DFT results

formula, system, method, remark, d_min(Si_ads-W_surf) [Å]
SiH3(NiPr2) on an otherwise clean W(110) surface, associative (non-dissociative) adsorption at 0.88 nm⁻², vdW-DF2, "partly dissociated, with a bond stretched by over 18%; at best metastable, as a reacted form is lower in r2SCAN+rVV10", 2.57